r²SCAN predicts that Rh4Ni4Fe in I4/mmm, tetragonal has an average interband contribution to Im(ε) in the 800–2500 nm range of 67.
r²SCAN predicts that Pt5Pd2Mg in I4/mmm, tetragonal has a nearest-neighbour bond length d(Mg–Pt) of 2.76 Å and a nearest-neighbour bond length d(Pd–Pt) of 2.76 Å.
r²SCAN gives ordered Zr2BiAs0.5P0.5 in P-3m1, trigonal a CIELAB lightness L* of 74, a CIELAB a* of 2, a colour coordinate b* of -3 and a chroma C* of 4.
r²SCAN predicts that HfVCo4 in F-43m has a mean Bader effective charge QB of Hf of 1.49 e, a mean Bader effective charge QB of V of 0.81 e and a mean Bader effective charge QB of Co of -0.58 e.
r²SCAN predicts that Nb2CoPd in P4/mmm has an elastic constant C11 of 286 GPa, an elastic constant C12 of 124 GPa, an elastic constant C13 of 153 GPa, an elastic constant C33 of 308 GPa, an elastic constant C44 of 102 GPa and an elastic constant C66 of 28.1 GPa.
r²SCAN gives VPd2Te4 in C2/m, monoclinic a modulus of the V atomic spin moment with SO coupling of 2.05 μ_B.
r2SCAN+rVV10 gives IrGdCl6 in C2, monoclinic an in-plane effective electron mass m*e,∥ of 5.3 m_0, an electron effective mass mn* (density of states) of 4.4 m_0, an effective conduction band density of states (300 K) of 2.3e+20 per cm³, an energy distance to the next-lowest conduction band with the same spin orientation of 0.09 eV, an energy of the opposite-spin conduction band minimum above the CBM of 0.07 eV and a mh* of 2.8 m_0.
HSE gives InTlNa2S4 in P2/m, monoclinic a computed band gap of 1.52 eV.
r²SCAN predicts that Zr2Co4Ga3 in Cmce has a nearest-neighbour bond length d(Co–Ga) of 2.40 Å and a nearest-neighbour bond length d(Zr–Co) of 2.74 Å.
r²SCAN predicts that CsMgCoH6 in P312 has an EFG Vzz (H) of 1.09 ×10²¹ V/m², an asymmetry parameter η of the H EFG tensor of 0.43, a magnitude of e²qQ/h at the H site of 0.075 MHz and a highest nuclear quadrupole resonance frequency of hydrogen of 0.065 MHz.
r²SCAN predicts that Ba3Zn2Sn7 in Cmmm has a density of states at the Fermi energy of 0.36 per eV per atom.
r²SCAN gives Ga4Rh2ScY in Amm2, orthorhombic a ratio of absorption cross-section to particle volume for a small sphere suspended in water at wavelengths of 400 to 700 nm of 19 μm²/μm³ and a ratio of absorption cross-section to particle volume for a small sphere suspended in water at wavelengths of 700 to 1350 nm of 6.4 μm²/μm³.
r²SCAN predicts that AlFe2Zr6 in Immm, orthorhombic has a NN Fe–Fe separation of 2.34 Å, a nearest-neighbour bond length d(Zr–Fe) of 2.61 Å, a nearest-neighbour bond length d(Fe–Al) of 2.82 Å and a nearest-neighbour bond length d(Zr–Al) of 2.91 Å.
r²SCAN gives Cu3GeSe2S2 in C2, monoclinic a plasma frequency of 2.90 eV, a square root of the mean-square Fermi velocity of 3.28 ×10⁵ m/s, an electrical resistivity times electron MFP of 21.2 ×10⁻¹⁶ Ω m², an ωp,min of 2.86 eV, a maximum plasma energy ħω_p of 2.92 eV and a resistivity scaling figure of merit ρλ for the best axis of 20.6 ×10⁻¹⁶ Ω m².
r2SCAN+rVV10 gives In6HgTe4 in P-1, triclinic a mercury 5d density of states at the Fermi energy per eV per mercury atom of 0.013, an indium 5s density of states at the Fermi energy per eV per indium atom of 0.19, an indium 5p density of states at the Fermi energy per eV per indium atom of 0.15, a tellurium 5s density of states at the Fermi energy per eV per tellurium atom of 0.023 and a tellurium 5p density of states at the Fermi energy per eV per tellurium atom of 0.27.
r²SCAN gives Cs2CdFeC6N6 in Fm-3m, cubic a 5p-projected electron count per Cs site in the occupied bands of 6.0, an occupied Cs 5p band center relative to the valence band maximum of -7.89 eV, a 4d-projected electron count per Cd site in the occupied bands of 9.9, an occupied Cd 4d band center relative to the valence band maximum of -6.78 eV, a 3d-projected electron count per Fe site in the occupied bands of 6.8 and an occupied Fe 3d band center relative to the valence band maximum of -1.41 eV.